Compound, Space group, System, Method, Remark, Result
monoclinic HfO2, P21/c, "W on Hf's site next to interstitial O, charge +1, spin 1/2, about C1 symmetry, nucleus: W with 7 O at 1.87 to 2.29 Å, part of the defect, 3.72 Å from the atom with the most spin", hybrid DFT (HSE06), this charge is never the stable one, spin density integrated over the atom's Voronoi cell -0.001 electrons; d-orbital spin population in the atom's PAW sphere -0.001 electrons
V_In close to the interface of HfO₂ and In-terminated InAs(001), -, "at a depth of 0.2 Å in InAs from interface 2 with HfO₂, bottom InAs(001) face with cation termination, site with bonds to 2 As and 3 O", TASK, one site in one model; one charge is only metastable; includes a wider rearrangement of the stack; the carrier is trapped on other atoms nearby; the defect moves or rebonds away from this site; not converged with the cell's size; the same calculation in HSE06 missed its lab check, "ε(+1/0) − E_VBM, InAs 1.07 eV; ε(0/-1) − E_VBM, InAs -0.33 eV"
Co, P6₃/mmc, "P at a vacancy trap site, ferromagnetic, equilibrium vacancy concentration, PH₃ and H₂ at 1 bar each, assuming no compound formation", PBEsol on rescaled RPBE geometries, "not checked against measurements; beyond the dilute limit, so only a formal value", "log₁₀ c_eq (dissolved P atoms per host atom, T = 100 °C) 18.0; log₁₀ c_eq (dissolved P atoms per host atom, T = 400 °C) 10.7; log₁₀ c_eq (dissolved P atoms per host atom, T = 800 °C) 7.4"
α-quartz SiO₂, P3₂21, "Al–S defect pair (Al_Si–S_O), charge +2, spin 1/2, about C1 symmetry, nucleus: S with 1 O at 1.58 Å and 1 Si at 2.35 Å, part of the defect and with the most spin", hybrid DFT (HSE06), the isotropic part lacks core polarization, isotropic component of the sulfur-33 hyperfine interaction 35.2 MHz; ³³S axial hyperfine coupling constant b (where A∥ = a + 2b) 80.7 MHz
hydroxylated alpha-Al₂O₃ (0001) carrying 15.3 × 10¹⁴ bridging OH/cm², -, "band of the bend of CH bonded to two C and Ru (mixed with the C-C stretch of CH bonded to two C and Ru; the highest in wavenumber of 5 such; 2 modes per cell) at the reacting site after the step O-H* + RuCp2 → O-Ru(C5H5)* + CpH, in-plane cell area of 1.4 nm²", r2SCAN+rVV10, not checked against measurements; the product may have lower forms, out-of-plane IR intensity per cell 0.1 km/mol
phosphorus segregated at the Ir(111)∥N-terminated wz-AlN(000-1) coincidence interface, -, "most stable solute position, Γ = 1/0.77 atoms/nm², 4:3 interface supercell, twisted by 30°, AlN lattice strained 1% and 1%", DFT (r2SCAN), "an idealized interface, with no sites tried inside the AlN", distance between the phosphorus solute and its closest iridium neighbor 2.39 Å; distance between the phosphorus solute and its closest aluminum neighbor 2.97 Å; distance between the phosphorus solute and its closest nitrogen neighbor 3.11 Å; net atomic charge of the P solute (Bader) 0.27 e; local magnetic moment of the P solute from Hirshfeld analysis 0.00 μ_B; atomic volume of the P solute (Voronoi) 13.3 Å3
δ-ZnCl₂ (100) slab, -, "reaction Zn* + 2 Cl* + HI(g) → Zn vacancy + ZnClI(g) + HCl(g) at a top Zn atom (originally bonded to 4 Cl), surface area of 1.82 nm² per cell", r2SCAN+rVV10, this method missed its lab check on which materials etch, "overall reaction energy, normalised to the number of atoms removed 2.32 eV"
zincblende InP, F-43m, "O–S defect pair (O_P–S_P), charge +1, spin 1/2, about Cs symmetry, nucleus: In with 1 O at 2.31 Å, 2 P at 2.58 Å and 1 S at 2.72 Å, with the most spin", hybrid DFT (HSE06), this charge is never the stable one, spin density integrated over the atom's Voronoi cell 0.157 electrons; spin-up minus spin-down s occupation in the atom's PAW sphere 0.080 electrons; site-projected net spin of p character (PAW sphere) 0.051 electrons
stibnite Sb2S3, Pnma, "Na on Sb's site, on the 4c site with 6 S neighbours at a mean 2.84 Å", r2SCAN+rVV10 with HSE06 band edges, a lower state may be missing; a further charge may be stable, lowest stable charge state -2 e
β-Ga₂O₃, -, "Li–Ti defect pair (Li_Ga–Ti_Ga), charge 0, spin 1/2, on the Ga site with 4 O at a mean 1.84 Å and the Ga site with 6 O at a mean 2.00 Å, about C1 symmetry, nucleus: Ga with 4 O at 1.82 to 1.89 Å, 1.89 Å from the atom with the most spin", DD-PBE0 on HSE06 geometries, -, e²qQ/h for ⁶⁹Ga -24.0 MHz; spin density integrated over the atom's Voronoi cell -0.006 electrons
one extra La atom in porous carbon-doped silicon oxide (SiCOH) with two methyl groups for each three Si, -, "in charge state +2, E_F = (E_VBM + E_CBM)/2, averaged over the most favourable site per cell", DFT (r2SCAN), not checked against measurements; the glass is a bond-switching model, solution energy relative to bulk La 0.85 eV; dissolution energy with respect to a free La atom -3.07 eV
bare AlN(10-10), -, "N atom (bonded to 2 H and N, and to Al of the surface; donating an H bond to N; one of 2 alike) of intact adsorbed N2H4, coverage 1.08 per nm²", r2SCAN ΔSCF on r2SCAN+rVV10 geometries, not checked against measurements, N 1s core-level shift with respect to N bound to 2 H and another N in gaseous N₂H₄ 0.58 eV; ΔBE_initial-state(N 1s) vs. N bonded to 2 H and N in N₂H₄(g) 2.86 eV; ΔBE_final-state(N 1s) vs. N bonded to 2 H and N in N₂H₄(g) -2.28 eV
anatase TiO₂, I4₁/amd, "N–N defect pair (N_O–N_O), charge +1, spin 1/2, about Cs symmetry, nucleus: Ti with 4 O at 1.84 to 1.93 Å and 2 N at 1.90 to 2.23 Å, 2.23 Å from the atom with the most spin", r2SCAN on HSE06 geometries, this charge is never the stable one, spin density integrated over the atom's Voronoi cell 0.010 electrons
GeSe₂ in the amorphous state, -, "reaction Ge-Se + H2S → Ge-SH + H-Se of one molecule with one Ge-Se bond, at one 2.39 Å bond picked as typical, with the attacked Ge bonded to 4 Se, and the leaving Se to 1 Se and 1 Ge at an angle of 102° to the bond", rev-vdW-DF2 on r2SCAN+rVV10 geometries, "barely checked against measurements; a learned potential made the glass; probably about 0.2 eV too low, to judge by coupled cluster on molecules; the highest of 3 saddles", energy barrier relative to the most stable pre-reaction complex at the bond 0.56 eV
"single silver adatom at an A-type step, with its square microfacet, on Ru(0001)", -, -, r2SCAN+rVV10, this method missed its lab check on barriers; the program warned about an electronic state; the slab's magnetism may be an artefact, "barrier to adatom hopping along the ascending step edge, on the lower terrace side 0.295 eV"
"substrate-free SnO₂ film (tetragonal rutile, P42/mnm) with (110) orientation and 6 layers of cations", -, "2×1 cell, bare, 1 Ti_Sn per 43 Å² cell, dopants in the middle layers", r2SCAN+rVV10, not checked against measurements, "layer-resolved mean bond-vector change on doping, cation layer 1 from either surface, face-averaged 0.01 Å; layer-resolved mean bond-vector change on doping, cation layer 2 from either surface, face-averaged 0.01 Å; layer-resolved mean bond-vector change on doping, cation layer 3 from either surface, face-averaged 0.03 Å"